First-principles data

* Zn2TeSe (I-42d): HSE06+D3 calculated Eg 2.37 eV [lab value: ZnSe0.5Te0.5 (alloy, F-43m): band gap 2.3 eV]
* CdGa4Sb4Se (Imm2): HSE06+D3 calculated Eg 1.00 eV
* BaAl2Sb2O7 (R32): HSE calculated Eg 4.38 eV
* CaSnSe2 (P4/mmm): r²SCAN calculated Eg 0.00 eV
* Sc3RhO6 (R-3): DD-r2SCANH with spin-orbit coupling calculated Eg 4.38 eV
* Sc2GeTe4 (R-3m): HSE calculated Eg 1.23 eV
* La16ReO16Se3S8 (Cm): HSE calculated Eg 1.79 eV
* CsRb2SiF7 (P4/mbm): r²SCAN calculated Eg 6.63 eV
* Ba3Ga2O6 (P21/c): HSE calculated Eg 4.77 eV
* Sc16TiGe15O56 (R-3m): HSE calculated Eg 4.92 eV
* TaWS4 (Pm): r2SCAN+rVV10 calculated Eg 0.00 eV
* AgIn4AlSe8 (P-42m): G0W0 with spin-orbit coupling calculated Eg 1.55 eV